DFT (PBE) run on CdSe (Fm-3m), (001) surface, 14.3 Å film (remark: doubtful) finished: density of states within about 0.2 eV of the Fermi energy = 0.162 states/eV per atom
DFT (LDA) run on orthorhombic TaWSi4 (Cmmm, no. 65) finished: density of states within about 0.2 eV of the Fermi energy = 0.240 states/eV per atom
DFT (LDA) run on tetragonal CuSnO2 (P4mm, no. 99), 2D form, 1L (remark: doubtful) finished: density of states within about 0.2 eV of the Fermi energy = 0.243 states/eV per atom
DFT (PBE) run on Nb2CN (Imm2), (100) surface, 6.0 Å film finished: density of states within about 0.2 eV of the Fermi energy = 0.643 states/eV per atom
DFT (PBE) run on ordered W0.5Mo0.5Si2, thin film exposing the (100) face, approximately 8 Å in thickness, {001}-oriented with respect to the parent tetragonal axes finished: density of states within about 0.2 eV of the Fermi energy = 0.552 states/eV per atom
DFT (r2SCAN) run on monoclinic V2Hf2CN3 (C2/m, no. 12) finished: density of states within about 0.2 eV of the Fermi energy = 0.478 states/eV per atom
DFT (PBEsol) run on (010)-oriented orthorhombic NiTiS2 surface (Imm2, no. 44), slab thickness = 16.9 Å finished: density of states within about 0.2 eV of the Fermi energy = 0.503 states/eV per atom
DFT (LDA) run on CoCuAl2 (P4/mmm) finished: density of states within about 0.2 eV of the Fermi energy = 0.500 states/eV per atom, average v_F = 4.425 10⁵ m/s, largest local magnetic moment (spin contribution) = 0.000 Bohr magnetons
DFT (PBEsol) run on (100)-oriented tetragonal NiCo2Si6 surface (I4/mmm, no. 139), slab thickness = 7.6 Å finished: density of states within about 0.2 eV of the Fermi energy = 0.545 states/eV per atom
DFT (PBEsol) run on (110)-oriented tetragonal VTaC2 surface (P4/mmm, no. 123), slab thickness = 6.5 Å finished: density of states within about 0.2 eV of the Fermi energy = 0.654 states/eV per atom
rVV10 run on IrPd2NiGe2 (P21/m), (010) surface, 7.5 Å film finished: density of states within about 0.2 eV of the Fermi energy = 0.512 states/eV per atom
WC run on (10-10)-oriented hcp Al surface, slab thickness = 9.8 Å finished: density of states within about 0.2 eV of the Fermi energy = 0.457 states/eV per atom
DFT (PBEsol) run on (0001)-oriented rhombohedral Pb3Ba surface (R-3m, no. 166), slab thickness = 5.7 Å finished: density of states within about 0.2 eV of the Fermi energy = 0.463 states/eV per atom
optB86b-vdW run on monoclinic Sn2WNbS8 (Cm, no. 8), 2D form, 1L finished: density of states within about 0.2 eV of the Fermi energy = 0.377 states/eV per atom
DFT (r2SCAN) run on face-centered cubic Pd finished: density of states within about 0.2 eV of the Fermi energy = 1.982 states/eV per atom, average v_F = 3.019 10⁵ m/s
DFT (PBE) run on Hg2Ca3, thin film exposing the (100) face, ≈8 Å thick, Hg → Mg substitution at the outermost Hg sites (remark: doubtful) finished: density of states within about 0.2 eV of the Fermi energy = 0.741 states/eV per atom